DFT-r2SCAN run on orthorhombic ordered Sn0.5Ge0.5N (Ima2), (0 1 0) face, 7.7 Å thick layer finished: E_vac − E_CBM = 3.35 eV
RPBE run on trigonal ordered Si0.5Ge0.25Sn0.25 (P3m1), (11-20) face, H-terminated 8.1 Å slab finished: E_vac − E_CBM = 3.27 eV